DFT results

At the TASK level, GeSnSiC3 (P1) (remark: doubtful: the gap is so narrow that the bands may be inverted) shows an orientationally averaged effective hole mass (harmonic average) of 0.377 m₀.
At the DFT (r2SCAN) level, SnIrSe (P21/c) shows an orientationally averaged effective hole mass (harmonic average) of 0.345 m₀.